First-principles data

crystal; system; functional; remark; result
gaseous SiMe(CF3); name: methyl(trifluoromethyl)silicon; CCSD(T)//ωB97X-D3(BJ); -; electron affinity (adiabatic) 1.38 eV
gaseous ZrH2F; name: fluorodihydridozirconium; ωB97M-V//ωB97X-D3(BJ); "not checked against measurements; a ground state's spin is unsure"; "electron affinity (adiabatic) 0.75 eV; anion vertical electron detachment energy (VEDE) 0.86 eV"